First-principles data

Within HSE06-D3(BJ)//r2SCAN+rVV10 with a ωB97M-V cluster correction, the reaction (O)2SiH(NMe2)* + H2O → (O)2SiH(OH)* + HNMe2 (co-reactant's ligand exchange; following O-H* + SiH(NMe2)3 → O-SiH(NMe2)2* + HNMe2 and then O-H* + O-SiH(NMe2)2* → (O)2SiH(NMe2)* + HNMe2; the grafted Si is bonded to two O of the surface) on amorphous SiO2 with 4.1 OH per nm² (1.45 nm² cell) (remark: not checked against measurements; one patch of a glass that a learned potential made) is found to have a reactant adsorption energy (negative if bound) of -0.53 eV, an energy of reaction ΔE_r (reactants and products both separated) of -0.30 eV, a relative energy of the adsorbed product state before desorption (separated reactants = 0) of -0.94 eV and an energy cost of releasing the product molecule from the surface into the gas phase of 0.65 eV.

Within HSE06 on r2SCAN geometries, interstitial tungsten (W_i) diffusion in hafnium diboride (HfB2) (P6/mmm, #191) (remark: not checked against measurements; a lower path may be missing; a hybrid on so coarse a k-mesh is unreliable in a metal) is found to have a barrier to migration parallel to the (001) plane of 2.56 eV.

Within rev-vdW-DF2//r2SCAN+rVV10, the reaction 1/2 Cl2(g) → Cl(surface) on initially bare In0.5Ga0.5As(110), after adsorbing 12.3 Cl per nm² (1.46 nm² cell) (remark: r2SCAN+rVV10 missed its lab check on metals; a rebuilt layer, which a real surface needn't reach; the alloy is an ordered stand-in) is found to have an average ΔE of reaction over the coverage range from zero to the present coverage of -1.53 eV and a mean energy of reaction for raising the coverage from 11.0 per nm² to this value of -1.31 eV.

A substitutional rhenium impurity at the yttrium site in rhombohedral yttrium oxyfluoride (R-3m, #166) was studied in DD-RSH-CAM (remark: spin-orbit coupling matters here, and is left out; less sure for a partly filled d or f shell; the host's gap may be too wide), where its trap level E_t − E_v (+3/+2) equals 2.80 eV, its trap depth E_c − E_t (+3/+2) equals 5.73 eV, its trap level E_t − E_v (0/-1) equals 5.35 eV, its trap depth E_c − E_t (0/-1) equals 3.18 eV, its trap level E_t − E_v (-1/-2) equals 6.93 eV and its trap depth E_c − E_t (-1/-2) equals 1.60 eV.

Bi5 cluster on Ir(111) (non-reacted adsorption configuration) was studied in RPBE (remark: the same calculation in r2SCAN+rVV10 missed its lab check; a larger cell may hold a lower, longer shape), where its E_upright/heaped − E_flat equals 2.67 eV.

Within rev-vdW-DF2, an ordered monolayer of the thiol C4H10S (R-SH → RS* + ½ H2, R = butyl) on clean RuAl(110) (2-molecule cell, 3.19 molecules/nm²) (remark: this kind of calculation missed its lab check; r2SCAN+rVV10's magnetism here may be an artefact; such tilts were far too large) is found to have a mean θ_tilt (tail axis to surface normal) of 63.5 degrees.

A native oxygen interstitial in cubic yttrium oxide (Ia-3, #206) (charge +1, C1 symmetry, local vibrational mode: the only one, mainly a stretch of O-O) was studied in HSE06 at r2SCAN's lattice (remark: its lab check passed, but had no case like this), where its harmonic vibrational frequency equals 1273 cm-1.

the aqueous cleavage of the Y-O bond of Y(OH)2(H2O)-OSi(OH)3 (a cluster model of a silicate of Y) by F⁻ (3 further explicit waters, etchant at 1 mol/L, an alternative to the lowest path found, a path on which the metal first binds the new group) was studied in LC-ωPBE-D3(BJ)/SMD//B3LYP-D4 (remark: this method missed its lab check; the vibrations don't confirm a saddle; the metal has fewer neighbors than in many solids, so may react far more easily than its film; the metal may hold too few waters; ωB97M-V's barriers on metals are below measured ones; forms with a further bridge, which can be much lower, were left out), where its ΔG‡ at 25 °C (maximum rise in G from the reactants or any prior minimum) equals 34.6 kJ/mol.

Within HSE06 on r2SCAN geometries, an O atom (bonded to 2 In and 2 Ga; 2.84 Å from the defect) at an O vacancy with one H 2.9 Å away (charge -1; as H on metal; the missing O was bonded to 3 In; the metals nearest to the vacant site are In at 1.9 Å, In at 1.9 Å, In at 2.0 Å, Zn at 2.9 Å and Ga at 3.5 Å) in non-crystalline InGaZnO4 formed by cooling at 3 kelvin per picosecond (remark: such values missed their lab check; a learned potential made the glass; metals trap two of the electrons, and in HSE06 such forms are almost never as stable as charge +1; includes a lasting rearrangement of the glass) is found to have an electric quadrupole coupling constant C_Q of the O-17 nucleus of -3.91 MHz.

Within r2SCAN ΔSCF on r2SCAN+rVV10 geometries, a C atom (bonded to 2 H, O and C; one of 5 alike) of intact adsorbed Nb(OEt)5 on hydroxyl-terminated α-Al2O3(0001) at a bridging OH coverage of 15.3 nm⁻² (adsorbed at a surface density of 0.73 × 10¹⁴ per cm²) (remark: its lab check passed, but had no case like this) is found to have an E_B(C 1s) (adsorbate-free surface E_vac = 0, calibrated to one experimental line) of 290.78 eV.

S_Mo in MoSi2(110) (tetragonal, Mo/Si termination, site depth 0.1 Å) (sulfur relaxes away from the ideal site) was studied in r2SCAN+rVV10 on rescaled rev-vdW-DF2 geometries (remark: the same calculation in rev-vdW-DF2 missed its lab check on pure metals; metastable, as the impurity lies over 1 eV lower away from the site), where its E_sub (S from H2S(g) − H2(g), Mo to Mo(s)) equals 0.48 eV and its seg. energy (ref. like site at depth 4.6 Å, negative favors this site) equals -4.98 eV.

An O atom (bonded to 3 Zr at 2.02 to 2.09 Å; 2.3 Å from the defect's centre; 5.2 Å into the amorphous Hf0.5Zr0.5O2 from the interface) at an O vacancy (charge 0; 5.6 Å into the amorphous Hf0.5Zr0.5O2 from the interface) in a stack of bilayer of a-Hf0.5Zr0.5O2 on top of a-SiO2 was studied in PBEsol ΔSCF on HSE06 geometries (remark: atoms' shifts narrowly missed their lab check; one small model of the interface; includes a wider rearrangement of the stack), where its O 1s binding energy shift relative to the average inside the defect-free amorphous Hf0.5Zr0.5O2 equals -0.03 eV, its initial-state contribution to the O 1s core-level shift relative to the mean line position inside defect-free amorphous Hf0.5Zr0.5O2 equals 0.03 eV and its O 1s final-state shift, referenced to the mean peak position in the interior of the pristine amorphous Hf0.5Zr0.5O2 equals -0.06 eV.